DFT results

formula & space group & case & theory & result \\
\hline
ordered Mg$_{0.5}$Cd$_{0.5}$Se & I-42d & temperature: 300, mass of: Cd, mass: 200.6 & Boltzmann equation in r2SCAN+rVV10, with Cd's mass set to 200.6 & share of κ$_{lat}$ due to interband phonon tunnelling at 300 K (r2SCAN, Boltzmann equation, mass substitution on one element) 1.98 %; four-phonon contribution to the total scattering rate of heat-carrying phonons at 300 K with one element's mass modified (BTE, r2SCAN) 17.3 %; Λ$_{50}$ at 300 K (phonon BTE, r2SCAN, mass of one element changed) 144.6 nm; BTE-calculated LTC along the a axis at 300 K using r2SCAN with one element assigned a different mass 3.93 W/m·K; phonon thermal conductivity along the b axis at T = 300 K from r²SCAN Boltzmann transport calculations with the mass of one atomic species modified 3.93 W/m·K; r²SCAN Boltzmann transport lattice thermal conductivity κ$_{lat}$ along c at 300 K with an artificial mass for one element 3.94 W/m·K \\
Bi$_{12}$ScO$_{20}$ & I23 & - & DFT-r2SCAN & reflectance contrast between polarisations at 633 nm 0 points; imaginary part of the interband dielectric function averaged over 800–2500 nm 0.8; average 700–1350 nm optical absorption per particle volume for a small spherical nanoparticle in water 1.36 μm² per μm³; average 400–700 nm optical absorption per particle volume for a small spherical nanoparticle in water 0.7 μm² per μm³ \\
GaNbO$_4$ & C2/m & - & DFT-r2SCAN & elastic shear modulus 67 GPa; elastic modulus (E) 180 GPa \\
ScTiAs & P4/nmm & - & DFT-PBEsol & enthalpy of formation -1.07 eV/atom \\
Ba$_2$Ca$_2$Sb$_2$O & I4/mmm & - & DFT-HSE06 & V/N 30.4 Å³/atom \\
Sr3Sc4O9 & R3 & (01-15) surface & DFT-r2SCAN & surface energy γ 1.28 J m-2 \\
Zr$_2$NiGa$_3$ & Cm & (20-1) surface plane, no spin & DFT-r2SCAN & surface energy γ 1.57 J m-2 \\
Sr$_2$Al$_2$Si$_3$ & C2/m & - & DFT-r2SCAN & bulk modulus K 54 GPa \\
CaLaAgF$_6$ & P3 & - & Boltzmann equation in r2SCAN & mean relative phonon linewidth at 300 K (r2SCAN) 12.7 % \\
InGeS$_3$ & P-31m & - & DFT-HSE06 & calculated E$_g$^dir 2.82 eV; calculated fundamental gap including spin–orbit effects 2.35 eV; theoretical density 3.57 g cm⁻³; ΔE vs. competing phases 19 meV/atom \\
LiSc3O4 & Pm-3m & - & Meep, on r2SCAN & WGP ER (λ = 365 nm) -0.3 dB; wire-grid transmittance T at λ = 365 nm 67 % \\
Au$_8$SnS$_6$ & Pna2$_1$ & - & TASK & calculated difference between the minimum direct gap and the fundamental gap with the TASK functional 0.15 eV \\